First-principles data

With r2SCAN0, we obtain for a Rh_Ag center in tetragonal silver indium disulfide (25% Rh) a computed largest spacing between adjacent energy levels near the Fermi level of 1.764 eV, a computed electronic gap between occupied and empty levels of 1.764 eV, a net spin magnetisation per cell of 2 μB and a maximum atom-resolved spin moment of 1.530 μB. Measurements on undoped AgInS2 (chalcopyrite, I-42d) find a band gap of 1.9 eV (direct, at unspecified low temperature, electroreflectance). With r2SCAN+SOC, we obtain for the (110) surface plane of tetragonal Sr4Mg5La (P4/mmm) (11.5 Å film) a work function Φ of 2.82 eV. With PBEsol, we obtain for a Mo_Al center in H-phase Ti2AlC (1 in 8) a cell length a of 3.020 angstrom, a c of 13.64 angstrom, a ⟨d_NN⟩ (dopant site, 12-fold coordination) of 2.923 angstrom and a ΔV_atom/V_atom of -1.122 %. With PET-MAD-S 1.6 (machine-learned potential), we obtain for rhombohedral FrK2Au3Bi2 (R-3m) a compression modulus of 19 GPa. Calculations on orthorhombic PdCu5Zn6 (Cmmm) with r2SCAN+D3(BJ) yield a density of states within about 0.4 eV of the Fermi energy of 0.270 states/eV per atom. Calculations on a Mg_In^0 center (site 1 of 2) in trigonal Mg7In4Sn (P-3m1) (48-atom cell) with LDA yield a density of states within about 0.4 eV of the Fermi energy of 0.354 states/eV per atom. Calculations on trigonal KTlAu2Te2 (P-3m1) with HSE06 yield a density of states within about 0.4 eV of the Fermi energy of 0.046 states/eV per atom. With r2SCAN, we obtain for a (0001) film of NbRu3 (about 9 Å thick) a density of states within about 0.2 eV of the Fermi energy of 0.933 states/eV per atom. Calculations on the (0001) surface plane of rhombohedral Mg4PdZn2 (R-3m) (21.6 Å film) with BEEF-vdW (remark: doubtful: it includes the strain energy of another functional's geometry) yield a specific surface energy of 0.76 J/m². With r2SCAN, we obtain for the (010) surface plane of orthorhombic VMo3 (Immm) (6.5 Å film) a work function Φ of 4.76 eV. With rev-vdW-DF2, we obtain for the (001) surface of pyrite-type GeN2 (Pa-3) (9.4 Å film) an ionization potential (IP) of 5.35 eV. With rVV10, we obtain for orthorhombic NbWSSe3 (Pmn21) a volume per atom of 21.4 Å^3/atom.